{"formula": "InGa₅N₆", "sg": "Cm", "xc": "DFT (PBE)", "formation energy [eV/atom]": -0.5}